First-principles data

At the HSE06@PBE level, Mg5ZnSe6 in R3, #146 shows a theoretical minimum vertical band gap of 3.185 eV.
At the PBE+D3(BJ) level, CsRbAgInCl6 in F-43m, #216 shows a theoretical minimum vertical band gap of 0.941 eV.
At the PBE+D3(BJ) level, InSbCl3I3 in P3 shows a static relative permittivity of 14.7.
At the MACE-MPA-0 (machine-learned potential) level, HfTaO4 in P-4m2, #115 (remark: without LO-TO splitting) shows a highest-frequency Γ mode without LO–TO splitting of 622 cm-1.
At the PET-OMat-S (machine-learned potential) level, In5P4Sb in R3m, #160 (-2% equibiaxial strain in (0001)) shows a V/N of 27.5 Å³ per atom.
At the r2SCAN level, a sheet of AlCl3 shows an ionization energy of 8.29 eV.
According to PBEsol, YSc2InN4 in I-4m2, #119 (under uniaxial strain of -3% in the [110] direction) has a V/N of 12.2 Å³ per atom.
According to revPBE, NiSb3 in Im-3, #204 has an electronic density of states near the Fermi level (within about 0.4 eV) of 0.505 states/eV per atom.